Formula; Symmetry; Case; Method; Mean outward shift of the defect site's first shell of neighbours [Å]; Largest shift of a host atom [Å]
SrPd2In; R-3m, no. 166; neutral missing Pd atom (VPd), 32-site supercell; r²SCAN; -0.001; 0.119